We ran HISS on a N(C)-O(C) pair in 4H-carborundum in P6_3mc, no. 186 (hk configuration on the C sublattice, M = 0 μB (q = +1) and 1 μB (q = 0), metastable geometry in the +1 charge state) (remark: one charge is never the lowest (negative U)) and found that its mass-weighted structural difference ΔQ = (Σ m_i ΔR_i²)^½ between charge states +1 and 0 is 3.03 amu^½ Å and its max. atomic displacement, +1/0 is 0.60 Å. When Bi on Ru's site in RuAl in Pm-3m (rich limits set by the pure elements or spontaneous vacancies, ignoring other compounds) is calculated with optB86b-vdW on r2SCAN geometries (remark: not checked against measurements; may not be converged with the cell's size), the Bi impurity formation energy in the Ru-rich limit, referenced to bulk Bi is 2.64 eV and the Bi impurity formation energy in the Al-rich limit, referenced to bulk Bi is 1.38 eV. When diffusion of the interstitial H along the Σ13 (510)[001] symmetric tilt grain boundary in rock-salt TiN is calculated with r2SCAN meta-GGA (remark: not checked against measurements; a path might leave an antisite behind), the lowest-direction migration energy relative to bulk is 0.59 eV. When an O atom (bonded to 4 In; 2.86 Å from the defect) at interstitial H (charge -1; as H on metal; nearest metals In at 1.8 Å, In at 2.1 Å, In at 2.8 Å, In at 2.9 Å and In at 3.5 Å) in amorphous In-Ga-O with In:Ga = 3:1 is calculated with r2SCAN meta-GGA (remark: not checked against measurements; a learned potential made the glass; usually not the lowest form at this charge; without the cell's charged background, about 0.2 eV higher per unit of positive charge; with the core hole its sign may differ), the initial-state chemical shift of the O 1s binding energy from its mean in the defect-free film is 0.52 eV and the O 1s binding energy shift without final-state effects, relative to the same atom in the absence of the defect is 0.05 eV. When an ordered monolayer of the sulfonic acid C6H6O3S (R-SO3H → RSO3* + ½ H2, R = phenyl) on clean Cu(100) single-crystal surface is calculated with r2SCAN+rVV10 on rev-vdW-DF2 geometries (remark: not checked against measurements; a small difference, which magnifies errors), the ΔE per added molecule (3.94 → 4.51 molecules/nm², ΔE < 0 favorable) is -2.0 eV and the ΔE per added molecule (4.51 → 5.26 molecules/nm², ΔE < 0 favorable) is -0.5 eV. We ran LAK on r2SCAN geometries on a Zn atom (bonded to 4 O; 2.49 Å from the defect) at interstitial H (charge +1; as a hydroxyl; nearest metals Zn at 2.5 Å, Zn at 2.5 Å, Zn at 2.5 Å, In at 2.7 Å and In at 2.8 Å) in amorphous In-Zn-O with In:Zn = 1:1 (remark: such values missed their lab check; a learned potential made the glass; includes a lasting rearrangement of the glass) and found that its ⁶⁷Zn NMR quadrupolar coupling parameter C_Q is 13.8 MHz. We ran PBEsol ΔSCF on r2SCAN+rVV10 geometries on a C atom (in C16H41HfN4; bonded to 3 H and C; one of 8 alike) of reacted Hf(NEt2)4 (turned into C16H41HfN4 (with H from the slab, on O)) on amorphous Al2O3 with 7.2 OH groups/nm² (at a coverage of 0.45/nm²) (remark: not checked against measurements; one small patch, and a learned potential made the glass; the surface is metastable, as it has a lower form; other products may be lower) and found that its core-level C 1s binding-energy shift (relative to C bonded to 3 H and C in gaseous Hf(NEt2)4) is -0.14 eV. When an O atom (bonded to 4 In; 3.78 Å from the defect) at interstitial H (charge -1; as a hydroxyl; nearest metals In at 2.5 Å, Ga at 2.7 Å, In at 2.8 Å, In at 2.8 Å and Ga at 2.9 Å) in amorphous In-Ga-O with In:Ga = 2:1 is calculated with HSE06 on r2SCAN geometries (remark: such values missed their lab check; a learned potential made the glass; it may ionize in a larger cell; metals trap two of the electrons, and in HSE06 such forms are almost never as stable as charge +1; includes a lasting rearrangement of the glass), the NQCC C_Q for ¹⁷O is -2.48 MHz. We ran binary-encounter-Bethe (BEB) theory on G0W0 levels//ωB97X-D3(BJ) on gaseous Pt(CO)2(py) (name: dicarbonyl(pyridine)platinum) (remark: not checked against measurements) and found that its electron-impact total ionization cross section (TICS) at 8 eV is 0.00889 Å², its electron-impact total ionization cross section (TICS) at 10 eV is 1.01 Å², its electron-impact total ionization cross section (TICS) at 12 eV is 2.57 Å², its electron-impact total ionization cross section (TICS) at 15 eV is 5.17 Å², its electron-impact total ionization cross section (TICS) at 20 eV is 10.6 Å² and its electron-impact total ionization cross section (TICS) at 30 eV is 18.7 Å². We ran RPBE on r2SCAN geometries on one impact of a neutral 75 eV Ar atom on F-Si(100)(2×1) with one Si-F bond on each dimer atom (at normal incidence, aiming point 0.1 Å from the highest-lying atom (F), impact line 0.11 Å from F 1.5 Å higher than the top and 0.60 Å from Si at the top, slab temperature 0 K) (remark: not checked against measurements; an atom ended towards the impact's periodic image; the slab is thin for this impact; not converged with the k-mesh; one trajectory, not a mean) and found that its residual energy change ΔE (relaxed slab and departed species at rest minus unperturbed slab and free projectile) is 16.15 eV. When PtSSe stacked AbC AcB on a HfS2 layer, its Se side down and S side up (Se-Pt-S) (stacking sequence read from the bottom up, capital letters denote anions, lattice-matched by strain) is calculated with HSE06-D3(BJ) on r2SCAN+rVV10 geometries (remark: not checked against measurements), the electrostatic potential jump from the vacuum below to the vacuum above is -795.7 mV. We ran HSE06 hybrid DFT on O-vacancy defect near the interface of an amorphous La2O3 film on amorphous SiO2 (within a-La2O3, 4.1 Å beyond interface 1, first shell of 4 La) (remark: one site in one model; a nearby site is lower; a lower state of another sort isn't counted; a lower structure may be missing; this method missed its lab check; includes rebonding) and found that its E − E_V of amorphous La2O3 for the vertical +2 → +1 transition is 4.70 eV, its energy gained by relaxing the defect in charge state +1 from the geometry of charge state +2 is 1.43 eV, its E − E_V of amorphous La2O3 for the vertical +1 → +2 transition is 2.58 eV, its energy gained by relaxing the defect in charge state +2 from the geometry of charge state +1 is 0.70 eV and its mass-weighted atomic displacement on charge capture or emission, ΔQ (+2/+1) is 16.6 amu^½ Å. We ran RPBE on rescaled PBEsol geometries on the step along [001] on the (110) surface of MoSi2 (C11b structure, unreconstructed, one layer high) (remark: the same calculation in r2SCAN+rVV10 missed its lab check; not converged with the slab's thickness or the k-mesh) and found that its step energy ratio β/β_[1-10] (per unit length) is 3.09. When SiH2Cl adsorbed on Si-terminated CoSi2(111) precovered with 5.4 Co per nm² (1.12 nm² cell) is calculated with rev-vdW-DF2 (remark: this method missed its lab check on clean surfaces), the ΔE_f (vs. SiH4(g), HCl(g), H2(g)) is -3.21 eV and the weakening of adsorption relative to the clean surface (positive if weaker) is -1.46 eV. We ran r2SCAN+rVV10 on the reaction Si-O + HBr → Si-Br + H-O of one molecule with one Si-O bond in organosilica glass (SiCOH) with Si:CH3 = 3:1 (model composition Si30C10O55H30) (single typical site: bond length 1.61 Å, Si under attack with 4 O neighbors, departing O with 2 Si neighbors and a bond angle of 138°) (remark: this method missed its lab check on reaction energies; the glass is a bond-switching model) and found that its reaction free energy (25 °C, 1 bar of each gas) is 1.86 eV, its reaction free energy (400 °C, 1 bar of each gas) is 2.43 eV and its reaction free energy (900 °C, 1 bar of each gas) is 3.16 eV. When an O atom (bonded to 2 Ga and 1 Zn at 1.90 to 2.07 Å) in amorphous multicomponent oxide with In, Ga and Zn cations in a mole ratio of 1:4:1 (pristine, quenched model 7) is calculated with HSE06 on r2SCAN geometries (remark: such values missed their lab check; a learned potential made the glass), the NQCC C_Q for ¹⁷O is 3.98 MHz.